First-principles data

non-crystalline InGaZnO4, Ga atom (bonded to 5 O; 2.71 Å from the defect) at an O vacancy (charge +2; the missing O was bonded to 1 In, 1 Ga and 1 Zn; nearest metals Ga at 2.3 Å, In at 2.5 Å, Zn at 2.7 Å, Ga at 2.7 Å and Ga at 3.2 Å) / HSE06 on r²SCAN geometries (remark: such values missed their lab check; a learned potential made the glass) / ⁷¹Ga C_Q: 16.8 MHz